Computed values

r²SCAN ΔSCF on r²SCAN+rVV10 geometries gives a C atom (bonded to 3 H and Zn, and to Mo of the surface) of intact adsorbed ZnMe2 on adsorbate-free Mo (110) facet (coverage 0.89 per nm²) (remark: not checked against measurements; at best metastable, as a reacted form is lower) a ΔBE(C 1s) + Φ(adsorbate-free surface), relative to C coordinated to 3 H and one Zn in gaseous ZnMe2 of -1.67 eV, an initial-state part of the C 1s shift (relative to C bonded to 3 H and Zn in gaseous ZnMe2, after adding the adsorbate-free surface's work function) of 1.21 eV and a final-state (screening) part of the C 1s shift (relative to C bonded to 3 H and Zn in gaseous ZnMe2, after adding the adsorbate-free surface's work function) of -2.88 eV. r²SCAN on r²SCAN+rVV10 geometries predicts that a Nb atom (bonded to 5 Cl, and to O of the surface) of intact adsorbed NbCl5 on α-cristobalite SiO2(101) with 2.4 OSiMe3 and 2.4 OH per nm² (coverage 0.61 per nm²) (remark: one of several forms of this termination) has a ground-state Bader charge of Nb of 2.42 e.